First-principles data

Calculations on Ba₆Sb₂I₃Cl in C2/m, #12 with r²SCAN+rVV10 yield a ρλ figure of merit along the worst transport axis of 43.5 ×10⁻¹⁶ Ω m².
Calculations on FeCo4Zn2 in Cmmm with r²SCAN yield a ρλ figure of merit along the worst transport axis of 15.1 ×10⁻¹⁶ Ω m² and a spin polarization of the current of 76 %.
With r²SCAN, we obtain for Ti₆NbGa₅ in Immm, #71 a ρλ figure of merit along the worst transport axis of 30.4 ×10⁻¹⁶ Ω m² and a spin polarization of the current of 40 %.
With r²SCAN, we obtain for Y₃Co₂Ge₄ in C2/m, #12 a ρλ figure of merit along the worst transport axis of 210 ×10⁻¹⁶ Ω m².
With r²SCAN, we obtain for MgIr₄Ga₃ in P4/mmm, #123 a ρλ figure of merit along the worst transport axis of 19.2 ×10⁻¹⁶ Ω m².
With r²SCAN+rVV10, we obtain for AsTeSe4 in C2/m a ρλ figure of merit along the worst transport axis of 27.1 ×10⁻¹⁶ Ω m².
With r²SCAN, we obtain for Sc₃ZrAu₄ in R3̄m, #166 a ρλ figure of merit along the worst transport axis of 12.3 ×10⁻¹⁶ Ω m².
With r²SCAN, we obtain for Ba₂Zn₄In₃Sn in P4̄m2, #115 a ρλ figure of merit along the worst transport axis of 33.9 ×10⁻¹⁶ Ω m².